DFT results

La2PBr2 in P-3m1 by r2SCAN+rVV10 => volume-normalized absorption cross section of a small nanosphere in water (400–700 nm) 9.1 μm²/μm³, volume-normalized absorption cross section of a small nanosphere in water (700–1350 nm) 17 μm²/μm³
Fe$_3$Cr$_2$Ge$_2$ in R3m by r2SCAN => volume-normalized absorption cross section of a small nanosphere in water (400–700 nm) 14 μm²/μm³, volume-normalized absorption cross section of a small nanosphere in water (700–1350 nm) 4.3 μm²/μm³
Al$_2$RhNi in Pmma by r2SCAN => volume-normalized absorption cross section of a small nanosphere in water (400–700 nm) 24 μm²/μm³, volume-normalized absorption cross section of a small nanosphere in water (700–1350 nm) 5.9 μm²/μm³
La$_3$GeC in Pmc2$_1$ by r2SCAN => volume-normalized absorption cross section of a small nanosphere in water (400–700 nm) 14 μm²/μm³, volume-normalized absorption cross section of a small nanosphere in water (700–1350 nm) 5.1 μm²/μm³
Ga$_4$Cu$_2$Ca$_3$ in C2/m by r2SCAN => volume-normalized absorption cross section of a small nanosphere in water (400–700 nm) 26 μm²/μm³, volume-normalized absorption cross section of a small nanosphere in water (700–1350 nm) 4.9 μm²/μm³
AgY$_2$Sr in P4mm by r2SCAN => volume-normalized absorption cross section of a small nanosphere in water (400–700 nm) 26 μm²/μm³, volume-normalized absorption cross section of a small nanosphere in water (700–1350 nm) 6.8 μm²/μm³
LaY5Au6 in Cmmm by r2SCAN => volume-normalized absorption cross section of a small nanosphere in water (400–700 nm) 30 μm²/μm³, volume-normalized absorption cross section of a small nanosphere in water (700–1350 nm) 7.0 μm²/μm³
Ti$_2$LaSrO$_6$ in I-42m by r2SCAN+U => volume-normalized absorption cross section of a small nanosphere in water (400–700 nm) 2.0 μm²/μm³, volume-normalized absorption cross section of a small nanosphere in water (700–1350 nm) 14 μm²/μm³
Hf$_3$CN$_2$ in P-3m1 by r2SCAN => volume-normalized absorption cross section of a small nanosphere in water (400–700 nm) 47 μm²/μm³, volume-normalized absorption cross section of a small nanosphere in water (700–1350 nm) 1.3 μm²/μm³
FePd2Ag in P4/mmm by r2SCAN => volume-normalized absorption cross section of a small nanosphere in water (400–700 nm) 14 μm²/μm³, volume-normalized absorption cross section of a small nanosphere in water (700–1350 nm) 5.8 μm²/μm³
Ru$_2$Sr$_2$CP$_2$ in C2/m by r2SCAN => volume-normalized absorption cross section of a small nanosphere in water (400–700 nm) 15 μm²/μm³, volume-normalized absorption cross section of a small nanosphere in water (700–1350 nm) 8.4 μm²/μm³
pyrochlore Pb$_2$Sb$_2$O$_7$ by r2SCAN => volume-normalized absorption cross section of a small nanosphere in water (400–700 nm) 2.0 μm²/μm³, volume-normalized absorption cross section of a small nanosphere in water (700–1350 nm) 2.4 μm²/μm³